Simulation summary

crystal, space group, case, functional, remark, formation energy from the elements [eV atom⁻¹]
ZrWS2, Pmm2, -, DFT (PBEsol), doubtful: it includes the strain energy of another functional's geometry, -0.91
MoCrAl, I4mm, -, DFT (PBE), doubtful: it includes the strain energy of another functional's geometry, -0.08
Sc2GaN3, P-3m1, -, PET-MAD-S 1.6 (machine-learned potential), -, -1.54
VMoC, I-4m2, -, DFT (r2SCAN), -, -0.26
CoCuTe4, P2_1/c, -, MACE-MPA-0 (machine-learned potential), -, -0.13
ordered Ta0.5Nb0.5P, Cm, -, PET-OMAD-S+D3(BJ) (machine-learned potential), -, -1.12
cadmium chloride, R-3m, "2D form, 1 layer thick", rev-vdW-DF2, -, -1.18
ordered Ba0.5Sr1.5ZrO4, Amm2, -, DFT (PBEsol), -, -3.21
Ba2PbZn3O6, C2, -, DFT (PBE), -, -1.73
TaZrN, P31m, -, DFT (r2SCAN), -, -1.23
ordered Mg0.8Zn0.2O, I4/mmm, -, DFT (PBEsol), -, -2.54
In4Ga2P3As3, Cm, -, r²SCAN+D4, doubtful: it includes the strain energy of another functional's geometry, -0.38
AuGaAl, F-43m, -, PET-OMat-S (machine-learned potential), -, -0.33
Hg2PBr, R3m, -, DFT (PBE), -, -0.13
C54 TiGe2, Fddd, -, WC, doubtful: it includes the strain energy of another functional's geometry, -0.50
Hf3ZrN4, R-3m, -, DFT (PBEsol), -, -1.96